Computed values

We ran optB88-vdW//rev-vdW-DF2 on the reaction CHCHCHCHC* + O* → CCHCHCHC* + OH* on the Co(0001) surface (remark: the same calculation in rev-vdW-DF2 missed its lab check; the program warned about an electronic state) and found that its activation energy relative to the separately adsorbed reactants is 1.09 eV.
We ran r2SCAN ΔSCF on r2SCAN+rVV10 geometries on an O atom (bonded to C; one of 5 alike) of intact adsorbed dicobalt hexacarbonyl tert-butylacetylene on bare, unpassivated amorphous InGaZnO<sub>4</sub> (coverage 0.86 per nm²) (remark: not checked against measurements; one small patch, and a learned potential made the glass; less sure, as electrons probably drifted into a level that the hole pulls down) and found that its core-level O 1s binding-energy shift (relative to O bonded to C in gaseous CCTBA) is -0.05 eV and its final-state (screening) part of the O 1s shift (relative to O bonded to C in gaseous CCTBA) is -0.84 eV.
We ran rev-vdW-DF2 on MoF<sub>6</sub> adsorbed on H-precovered Mo(110) with 5.3 H atoms per nm² (1.12 nm² cell) (remark: this method missed its lab check on clean surfaces) and found that its adsorption energy E<sub>ads</sub> (negative = bound) is -2.52 eV and its change in adsorbate binding energy from the clean surface (positive = weakened, negative = strengthened) is 0.07 eV.
We ran transition-state theory on optB88-vdW//r2SCAN+rVV10 (no better than guessing on published processes) on the initial uptake of MoCl5 after the inhibitor bis(dimethylamino)dimethylsilane (100 Pa; a layer with a one-molecule gap in each cell wherever it stays) on bare C54-TiSi2(001) versus amorphous SiO2 with 4.1 OH per nm² (precursor at 10 Pa) (remark: r2SCAN+rVV10 missed its lab check on sticking probabilities; first steps on ideal surfaces, not a film's selectivity; one patch of a glass that a learned potential made; the slab has a lower form; this approach missed its lab check on selectivity) and found that its log₁₀ of the uptake selectivity ratio, TiSi<sub>2</sub>(001) over SiO<sub>2</sub>, at 250 °C is 4.1.
We ran HSE on L12 scandium trialuminide (r2SCAN structure) and found that its ⟨v<sub>F</sub>⟩ is 10.6 ×10⁵ m/s.
When an overlayer of SiF on Si-terminated MnP-type RhSi(011) (axes b < a < c) (1.58 nm² cell) is calculated with RPBE//rev-vdW-DF2 (remark: not checked against measurements), the Ē_f per adsorbate (θ = 0.6 nm⁻², zero of energy: HF(g), SiH<sub>4</sub>(g), H<sub>2</sub>(g)) is -1.48 eV, the Ē_f per adsorbate (θ = 2.5 nm⁻², zero of energy: HF(g), SiH<sub>4</sub>(g), H<sub>2</sub>(g)) is -1.63 eV, the Ē_f per adsorbate (θ = 5.1 nm⁻², zero of energy: HF(g), SiH<sub>4</sub>(g), H<sub>2</sub>(g)) is -1.53 eV, the Ē_f per adsorbate (θ = 7.6 nm⁻², zero of energy: HF(g), SiH<sub>4</sub>(g), H<sub>2</sub>(g)) is -1.34 eV and the Ē_f per adsorbate (θ = 10.1 nm⁻², zero of energy: HF(g), SiH<sub>4</sub>(g), H<sub>2</sub>(g)) is -1.06 eV.
We ran RPBE on rescaled r2SCAN geometries on a freestanding NW (wire axis ∥ [110], D = 0.42 nm) of cobalt monosilicide (P2<sub>1</sub>3, #198) (8 atoms per repeat, as Co4Si4, 300 K, current along the wire) (remark: not checked against measurements; partly reconstructed from the ideal cut; another spin state competes) and found that its ballistic Landauer conductance at μ − E<sub>F</sub> = -0.2 eV is 0.632 G₀, its ballistic Landauer conductance at μ − E<sub>F</sub> = -0.1 eV is 0.439 G₀, its ballistic Landauer conductance at μ − E<sub>F</sub> = +0.1 eV is 0.450 G₀ and its ballistic Landauer conductance at μ − E<sub>F</sub> = +0.2 eV is 1.33 G₀.
We ran ωB97M-V//r2SCAN+rVV10 on the reaction Al* + 3 F* + PMe3(g) → Al vacancy + AlF3(PMe3)(g) at a top Al atom (originally bonded to 3 F and 3 O) on fluorine-passivated α-Al<sub>2</sub>O<sub>3</sub>(0001) with 10.2 fluorine atoms per nm² (in a rebuilt form of the surface, 1.37 nm² cell) (remark: not checked against measurements; the starting site has a lower form; the surface has many rebuilt forms, and lower ones may exist) and found that its overall reaction energy, normalised to the number of atoms removed is 3.05 eV.
We ran transition-state theory on rev-vdW-DF2//r2SCAN+rVV10 on the reaction O-ZrCl3* + H2O → O-ZrCl2(OH)* + HCl (co-reactant's ligand exchange; following O-H* + ZrCl4 → O-ZrCl3* + HCl; the grafted Zr is bonded to one O and one OH of the surface) on α-cristobalite SiO<sub>2</sub>(101) with 4.9 single Si-OH groups per nm² (1.63 nm² cell) (remark: r2SCAN+rVV10 missed its lab check on barriers; the products lie above the transition state) and found that its log10 k (s⁻¹) for barrier crossing from the adsorbed state, 400 °C is 7.6.
We ran rev-vdW-DF2 on Mo(NH)I adsorbed on Mo/N-terminated β-Mo2N(001) (remark: the program warned about an electronic state) and found that its shortest adsorbate-surface Mo-Mo bond length is 2.66 Å, its shortest interfacial I–Mo bond, adsorbate I to surface Mo is 2.87 Å, its shortest interfacial N–Mo bond, adsorbate N to surface Mo is 2.04 Å, its d(Mo–I) in the adsorbate is 2.73 Å, its d(Mo–N) in the adsorbate is 1.86 Å and its d(N–H) in the adsorbate is 1.02 Å.
We ran harmonic transition-state theory on rev-vdW-DF2 on the reaction Ir(Me-amd)* + H* → Ir* + HMe-amd* on Si-terminated IrSi(011) (axes b < a < c) (HMe-amd: N,N'-dimethylacetamidine, Me-amd: N,N'-dimethylacetamidinate) (remark: this method missed its lab check on barriers; the saddle is only one stage's, and another may be higher; a lower minimum lies just before the saddle; DFT didn't follow the whole path) and found that its log10 of the forward rate constant in site⁻¹ s⁻¹ at 200 °C and unit coverages is 1.9, its log10 of the forward rate constant in site⁻¹ s⁻¹ at 300 °C and unit coverages is 3.8 and its log10 of the forward rate constant in site⁻¹ s⁻¹ at 400 °C and unit coverages is 5.2.
We ran r2SCAN+rVV10 on the reaction O-H* + MoO2Br2 → O-MoOBr2(OH)* on OH- and NH-terminated β-Si<sub>3</sub>N<sub>4</sub>(0001) (6.0 OH/nm², 6.0 NH/nm²) (1.50 nm² cell) (remark: the slab has a lower form) and found that its d<sub>TS</sub>(H–O) of the bond formed in the reaction is 1.16 Å, its d<sub>TS</sub>(Mo–O) of the bond formed in the reaction is 2.13 Å, its O–H separation at the saddle point for the bond that breaks is 1.25 Å and its lower bound on the imaginary frequency along the reaction coordinate at the transition state is 1121 1/cm.
When an O atom (neighbours Ga at 1.86 Å (which has 4 O), Zn at 2.11 Å (4 O), Zn at 2.13 Å (4 O), In at 2.19 Å (5 O); 2.4 Å from the defect) at an O vacancy holding one H (charge +1; as H on metal; the missing O was bonded to 2 In, 1 Ga and 1 Zn; nearest metals In at 2.1 Å, In at 2.3 Å, Ga at 2.3 Å, Zn at 3.0 Å and Zn at 3.4 Å) in amorphous In-Ga-Zn-O (In:Ga:Zn = 2:1:3) is calculated with r2SCAN ΔSCF (remark: not checked against measurements; a learned potential made the glass; without the cell's charged background, about 0.2 eV higher per unit of positive charge), the O 1s core-level shift (CLS) from the mean O binding energy in the pristine film is 0.46 eV.
When an ordered monolayer of the thiol C11H25NS (R-SH → RS* + H*, R = 11-aminoundecyl, H* on a surface anion) on bare Cu2O(111) (3.23 molecules per nm², 1 per cell) is calculated with BEEF-vdW on rev-vdW-DF2 geometries (remark: this kind of calculation missed its lab check; such changes were mostly too negative; a non-stoichiometric surface may be more stable; includes a rearrangement of the surface), the work function shift ΔΦ on coating (vacuum-level step, excluding band bending) is -1.02 eV.
We ran rev-vdW-DF2 on the gas-to-solid reaction forming one MoSi<sub>2</sub>(s) from MoF<sub>5</sub>(g) and 13/4 SiH<sub>4</sub>(g), with 5/4 SiF<sub>4</sub>(g) and 13/2 H<sub>2</sub>(g) as by-products (remark: this method missed its lab check, putting depositions too far uphill) and found that its ZPE-uncorrected reaction energy (electronic energies only) is -7.63 eV, its Δ<sub>r</sub>G at 200 °C, p<sub>i</sub> = 1 bar for every gas is -9.14 eV, its Δ<sub>r</sub>G at 300 °C, p<sub>i</sub> = 1 bar for every gas is -9.42 eV and its Δ<sub>r</sub>G at 400 °C, p<sub>i</sub> = 1 bar for every gas is -9.72 eV.
We ran DFT-LDA on ZrO<sub>2</sub>:(In,Ta) in the polar Pca2₁ phase, on 3.12% and 3.12% of cation sites respectively (stress-free, one quasi-random Zr30InTaO64 cell, lowest unconstrained path found for polarization reversal in 32 formula units) (remark: not checked against measurements) and found that its switching barrier E<sub>b</sub> is 32.9 meV per formula unit.
We ran ωB97X-D3(BJ) on gaseous LaCp⁺ (doublet, cation of: (cyclopentadienyl)lanthanum) and found that its net Hirshfeld charge on the La atom is 1.05 e, its Hirshfeld charge on the Cp ligand is -0.05 e, its Hirshfeld spin density on La is 0.86 and its Hirshfeld spin population ρ<sub>s</sub>(Cp) is 0.13.
We ran DD-RSH-CAM on interstitial F in HfO2 (P42/nmc) and found that its nearest-neighbour F–Hf distance, charge state +4 is 2.02 Å, its nearest-neighbour F–Hf distance, charge state +3 is 2.02 Å, its nearest-neighbour F–Hf distance, charge state +1 is 2.10 Å and its nearest-neighbour F–O distance, charge state -1 is 2.36 Å.
We ran RPBE on Te substituting for Cu at the Σ5 (310)[001] symmetric tilt grain boundary in fcc Cu (one Te atom per 0.20 nm² of boundary, pulled along its normal at 0 K with the lateral lattice held, 40-site bicrystal 3.6 Å across at its narrowest with boundaries 12 Å apart) (remark: not checked against measurements; usually a few % past an instability) and found that its ideal tensile strength σ<sub>max</sub> (peak normal stress) is 9.1 GPa.
We ran ωB97X-D3(BJ) on gaseous Ta(NEt)Br3⁺ (doublet, cation of: tribromo(ethylimido)tantalum) and found that its ZPE is 1.939 eV.
When Ga-doped wurtzite Al<sub>0.67</sub>Sc<sub>0.33</sub>N with Ga on 8.33% of cation sites ((0001) film at -2% biaxial strain, one quasi-random Al28Sc16Ga4N48 cell) is calculated with r2SCAN+rVV10, the average Born effective charge of N perpendicular to the c axis is -2.76 e and the mean Born effective charge of nitrogen parallel to the c axis is -2.89 e.
We ran scalar-relativistic LDA on a pair of neutral Ca and As atoms in vacuum (lowest electronic state found, relative to the separate atoms) (remark: not checked against measurements) and found that its interaction energy at a separation of 0.5 Å is 1203.1 eV, its interaction energy at a separation of 0.6 Å is 660.9 eV, its interaction energy at a separation of 0.7 Å is 398.6 eV, its interaction energy at a separation of 0.8 Å is 256.1 eV, its interaction energy at a separation of 0.9 Å is 168.0 eV and its interaction energy at a separation of 1 Å is 110.0 eV.
We ran transition-state theory on optB88-vdW//r2SCAN+rVV10 on bis(cyclopentadienyl)ruthenium adsorbed on a full inhibitor layer of acetylacetone (enol) (bound by Hacac → C5H7O2* + ½ H2; 3.4 per nm²), less one molecule per cell, on bare (100) face of TiN (1.78 nm² cell) (remark: not checked against measurements; with estimated vibrations) and found that its Arrhenius desorption activation energy of the intact molecule at 250 °C is 0.57 eV, its log10 of the rate constant for non-dissociative desorption in s⁻¹ at 150 °C is 9.5, its log10 of the rate constant for non-dissociative desorption in s⁻¹ at 250 °C is 10.8 and its log10 of the rate constant for non-dissociative desorption in s⁻¹ at 350 °C is 11.7.
When the reaction N2H4* → 2 NH2* on Ir(111) precovered with 13.6 F per nm² (1.03 nm² cell) is calculated with r2SCAN+rVV10//rev-vdW-DF2 (remark: the same calculation in rev-vdW-DF2 missed its lab check on clean surfaces' barriers; no saddle, and the path may rise further), the ΔE<sub>max</sub> of the proposed path vs. adsorbed reactant is 0.99 eV and the energy of the highest point on the proposed reaction path with respect to the isolated adsorbed products is 0.79 eV.